[HSE06@PBE] BN (P-6m2), free-standing 2D crystal, 5 ML: EA = 0.90 eV [experiment: BN (cubic, F-43m): electron affinity -0.3 eV]